{"formula": "trigonal ordered Cr3Sn0.5Ge0.5", "sg": "P-3m1", "case": "(2,2) superlattice", "xc": "DFT (PBEsol)", "near-Fermi-level density of states (DOS, window half-width ≈ 0.4 eV) [states/eV per atom]": 1.193}
{"formula": "β-cristobalite-type GeO2", "sg": "I-42d", "xc": "hybrid DFT (HSE06)", "electron effective mass m* [m₀]": 0.48}
{"formula": "trigonal Ga4TeSeS2", "sg": "P3m1", "case": "(3,3) superlattice", "xc": "optPBE-vdW", "remark": "doubtful: it includes the strain energy of another functional's geometry", "E_f [eV atom⁻¹]": -0.55}
{"formula": "tetragonal CoSn2", "sg": "I4/mcm", "xc": "DFT (PBEsol)", "near-Fermi-level density of states (DOS, window half-width ≈ 0.4 eV) [states/eV per atom]": 0.561}
{"formula": "tetragonal ordered ZnS0.5Te0.5", "sg": "I-42d", "xc": "DFT (r2SCAN)", "E_f [eV atom⁻¹]": -0.74}
{"formula": "hexagonal La2NiCuAs2", "sg": "P-6m2", "xc": "hybrid DFT (HSE06)", "calculated band gap [eV]": 0.00}
{"formula": "rhombohedral MoB2", "xc": "RPA@r2SCAN", "E_f [eV atom⁻¹]": -0.43, "experiment": "MoB2 (phase not stated): formation enthalpy -23 kcal/mol (298 K)"}
{"formula": "cubic MnCo2Al", "sg": "Fm-3m", "xc": "MGGAC", "net magnetic moment μ [μ_B/atom]": 1.03, "experiment": "saturation moment per atom 1 μB"}
{"formula": "Ni2AsSe2", "case": "2D slab, bilayer, 180° twist, Se on top of As", "xc": "r2SCAN+D3(BJ)", "calculated band gap [eV]": 0.00}
{"formula": "monoclinic Ti2Pd2SiGe", "sg": "P21/m", "case": "(2,2) superlattice", "xc": "LAK", "remark": "doubtful: it includes the strain energy of another functional's geometry", "E_f [eV atom⁻¹]": -0.66}
{"formula": "Cr2CoB2", "sg": "Immm", "xc": "DFT (r2SCAN)", "average volume per atom [Å^3/atom]": 8.6}
{"formula": "tetragonal SrCaPt4Sb4", "sg": "P4/nmm", "case": "(2,2) superlattice", "xc": "DFT (r2SCAN)", "crystallographic density D_x [g/cm3]": 10.04, "average nearest-neighbor distance [Å]": 2.802, "cell parameter a [Å]": 4.671, "lattice parameter c [Å]": 21.15, "average nearest-neighbor distance around Sr (CN = 18) [Å]": 3.603, "average nearest-neighbor distance around Ca (CN = 18) [Å]": 3.579}